{"compound": "ScAlN2 (scandium aluminum nitride)", "space_group": "P4/mmm, no. 123", "method": "DFT (PBE)", "calculated max. energy gap near E_F [eV]": 0.669, "calculated energy gap between occupied and unoccupied states [eV]": 0.669}
{"compound": "SnGe2SiO8", "space_group": "C2, no. 5", "method": "PBE0@PBE", "calculated max. energy gap near E_F [eV]": 5.523, "calculated energy gap between occupied and unoccupied states [eV]": 5.523}
{"compound": "intermetallic PtAuSn8", "space_group": "C2, no. 5", "system": "point defect Au_Sn^0 (site 2 of 2), 30-atom supercell", "method": "DFT (r2SCAN)", "mean outward relaxation of the nearest neighbours around the defect [Å]": -0.016, "greatest distance moved by any host atom [Å]": 0.237}
{"compound": "SrCuNiAs2 (strontium copper nickel arsenide)", "space_group": "I-4m2, no. 119", "system": "point defect Ge_As, substitution level 1/10", "method": "DFT (PBE)", "electronic density of states near the Fermi level (within about 0.4 eV) [states/eV per atom]": 0.463}
{"compound": "Zr2InC MAX phase", "method": "DFT (PBE)", "electronic density of states near the Fermi level (within about 0.4 eV) [states/eV per atom]": 0.334}
{"compound": "TaWSSe3", "space_group": "P3m1", "system": "P substituting for S, 1 in 4", "method": "PBE+D3(BJ)", "electronic density of states near the Fermi level (within about 0.4 eV) [states/eV per atom]": 0.391}
{"compound": "MgZnO2", "space_group": "P3m1", "system": "In substituting for Mg (site 1 of 2), 1 in 8", "method": "DFT (PBE)", "lattice parameter a [Å]": 3.329, "unit-cell parameter c [Å]": 10.52, "average distance from the dopant site to its 4 nearest neighbors [Å]": 2.127, "ΔV/V (per-atom volumes) [%]": 2.751}
{"compound": "Al5PAs3Sb", "space_group": "R3m, no. 160", "system": "(11-20) face, slab thickness = 8.1 Å", "method": "PET-OMat-S (machine-learned potential)", "E_surf [J/m2]": 0.62}
{"compound": "SiGe", "space_group": "Pmma, no. 51", "system": "(001) face, 11.0 Å film with H-terminated surfaces", "method": "DFT-LDA", "film thickness t between the outermost non-hydrogen atom centers [Å]": 9.501, "minimum pair distance r_min (H atoms omitted) [Å]": 2.351}
{"compound": "InGa2As2Sb", "space_group": "P3m1, no. 156", "system": "(11-20) face, slab thickness = 8.4 Å", "method": "PET-OMAD-S (machine-learned potential)", "E_surf [J/m2]": 0.51}
{"compound": "PtPdTe2Se2", "space_group": "Pm", "system": "neutral Te vacancy (next to 1 Pd and 2 Pt), 24-atom cell", "method": "DFT (PBE)", "electronic density of states near the Fermi level (within about 0.4 eV) [states/eV per atom]": 0.420}
{"compound": "ZrTiSi2 (zirconium titanium silicide)", "space_group": "Pmn2_1, no. 31", "system": "(100) face, slab thickness = 5.5 Å", "method": "DFT (PBEsol)", "E_surf [J/m2]": 2.07}
{"compound": "Ga5PAs4", "space_group": "Cm", "system": "Ge substituting for As (site 1 of 4), 1 in 20", "method": "PET-OMat-S (machine-learned potential)", "ΔE_sub [eV]": 0.92}
{"compound": "Si2AsP", "system": "2D slab", "method": "DFT (PBE)", "⟨d_NN⟩ [Å]": 2.326, "geometric thickness (center to center of the outermost atoms) [Å]": 4.799, "lattice parameter a [Å]": 3.617, "b [Å]": 20.96, "average nearest-neighbor distance around Si (CN = 4) [Å]": 2.351}
{"compound": "Si2CGe", "space_group": "Cm, no. 8", "system": "point defect V_C^0 (site 2 of 3), 36-atom supercell, elemental reference states", "method": "DFT (PBEsol)", "remark": "doubtful", "energy of formation [eV]": 0.17}
{"compound": "intermetallic PtNi2Cu2Al5", "space_group": "P3m1, no. 156", "system": "(11-20) face, slab thickness = 4.0 Å", "method": "DFT (PBE)", "electronic density of states near the Fermi level (within about 0.2 eV) [states/eV per atom]": 0.612}